Calculated properties

## Ti$_3$Cu [Fm-3m, No. 225], in the unit cell of Ti$_3$Ir
DFT-PBEsol results
magnetic moment: 0.25 μB per atom

## In3GaSb4 [I-42m]
WC results
lowest optical phonon at the zone centre (negative if imaginary): 39.43 cm⁻¹

## Ti$_2$InN [R3m, No. 160], in the unit cell of Hf$_2$InN
hybrid DFT (HSE06) results
lowest optical phonon at the zone centre (negative if imaginary): 61.57 cm⁻¹

## AuSnAs [P3m1]
DFT (LDA) results
volume: 20.9 Å³ per atom

## Al$_3$PSb$_2$ [I-4m2, No. 119], under biaxial strain of +1% in the (110) plane
TASK results
calculated band gap: 1.79 eV

## KSc2BiO6 [R3], at 8 GPa
HSEsol results
calculated smallest direct gap: 2.909 eV

## Ti$_2$BiSbAs$_2$ [Cm, No. 8]
HISS results
density of states within about 0.4 eV of the Fermi level: 0.203 states/eV per atom
energy of mixing from Ti2BiSb3 and Ti2BiAs3 in the Fmm2 structure: 10.89 meV/atom

## Au$_2$ZrCl$_6$ [P-3m1, No. 164]
DD-r²SCANH results
calculated band gap: 3.69 eV

## YCo$_2$Ag [P4/mmm, No. 123]
WC results
magnetic moment: 0.41 μB per atom

## ScNi$_4$Cu [F-43m, No. 216]
TM results
volume: 12.2 Å³ per atom

## Rh3Cu2In [P4/mmm], on the lattice of Rh3Zn2In
MS-PBEl results
density of states within about 0.2 eV of the Fermi level: 0.916 states/eV per atom
spin polarisation near the Fermi level: -28.71 %
largest spin moment on one atom: 0.797 μB

## Be$_2$CdSSe$_2$ [Cmc2$_1$, No. 36], in the unit cell of Be$_2$ZnSSe$_2$
r²SCAN+rVV10 results
calculated band gap: 3.34 eV

## BeCd$_2$ZnTe$_4$ [I-4, No. 82]
PET-MAD-S 1.6 (machine-learned potential) results
volume: 29.8 Å³ per atom

## Ca$_3$Hg$_2$P$_4$ [C2/m, No. 12], in the unit cell of Ca$_3$Zn$_2$P$_4$
HSE12s+SOC results
density of states within about 0.2 eV of the Fermi level: 0.033 states/eV per atom

## Sc$_4$Fe$_3$Ru [Im-3m, No. 229]
DFT (r2SCAN) results
remark: doubtful
volume: 16.9 Å³ per atom

## ordered Al$_{0.75}$Ga$_{0.25}$P$_{0.25}$As$_{0.75}$ [R3m, No. 160]
PET-OMAD-S (machine-learned potential) results
formation energy: -0.42 eV per atom

## SrZn$_2$Al$_2$ [P4/mmm, No. 123]
WC results
bulk modulus: 64 GPa

## L12-ordered Ni$_3$Co, under biaxial strain of +1.6% in the (001) plane
DFT (r2SCAN) results
remark: doubtful: the cells may be in different spin or electronic states, so their differences needn't come from the stated change
density: 9.155 g/cm³
mean distance to the nearest neighbour: 2.453 Å
shortest distance from Co to its first shell of neighbours: 2.453 Å
strain normal to the (001) plane: -2.718 %

## HgGa$_2$SnAs$_4$ [I-42m, No. 121]
PET-MAD-S 1.6 (machine-learned potential) results
shear modulus (Hill average): 30.51 GPa
Young's modulus (Hill average): 78.08 GPa
elastic constant C11: 84.69 GPa
elastic constant C12: 45.04 GPa
elastic constant C13: 46.14 GPa
elastic constant C33: 86.97 GPa

## BaAuSn$_2$Ge [I4mm, No. 107]
hybrid DFT (HSE06) results
bulk modulus: 59 GPa

## Sr$_2$CaLaIr [P4/mmm, No. 123]
PET-MAD-S 1.6 (machine-learned potential) results
volume: 39.7 Å³ per atom

## Ta3Cr [P4/mmm], on the lattice of Ta3W
BLYP results
calculated band gap: 0.00 eV

## BaGaAlS$_4$ [P4/nbm, No. 125]
HLE16 results
mean electronic relative permittivity: 3.764
long-wavelength refractive index (mean over directions): 1.940
birefringence (extraordinary less ordinary index): 0.136

## hexagonal yttrium disilicide, uniaxial strain ∥ [0001]: -0.8%
SOGGA results
density of states within about 0.2 eV of the Fermi level: 0.577 states/eV per atom
mean Fermi velocity: 6.928 10⁵ m/s
energy relative to the unstrained cell: 0.480 meV/atom
uniaxial stress, positive in tension: -1.099 GPa

## MgHgZn2S4 [R3m]
DFT-PBEsol results
elastic Debye temperature: 264.8 K

## MoPt$_2$ [Immm, No. 71], uniaxial strain ∥ [100]: -1.5%
DFT-PBEsol results
density of states within about 0.2 eV of the Fermi level: 0.605 states/eV per atom
mean Fermi velocity: 5.393 10⁵ m/s
energy relative to the unstrained cell: 4.281 meV/atom
uniaxial stress, positive in tension: -6.456 GPa

## Sr2TlTaO6 [Fm-3m]
DFT (r2SCAN) results
lowest optical phonon at the zone centre (negative if imaginary): -191.6 cm⁻¹
mean electronic relative permittivity: 4.472
long-wavelength refractive index (mean over directions): 2.115
birefringence (extraordinary less ordinary index): 0.000

## TaRh2B4 [Immm]
hybrid DFT (HSE06) results
lowest optical phonon at the zone centre (negative if imaginary): 110.4 cm⁻¹

## GdCuMnGe2 [I-4m2], -1.2% biaxial strain in the (100) plane
SevenNet-l3i5 (machine-learned potential) results
remark: without LO-TO splitting
highest zone-center phonon: 224 cm⁻¹

## ordered Mg$_{0.75}$Hg$_{0.25}$S$_{0.25}$Se$_{0.75}$ [Amm2, No. 38]
hybrid DFT (HSE06) results
highest zone-centre vibration of the computed cell: 327.2 cm⁻¹

## ordered PdTe$_{0.25}$Se$_{1.75}$ [P3m1, No. 156]
DFT-PBEsol results
formation energy: -0.34 eV per atom

## CuBr$_3$ [R-3m, No. 166]
DFT-PBEsol results
lowest optical phonon at the zone centre (negative if imaginary): 36.31 cm⁻¹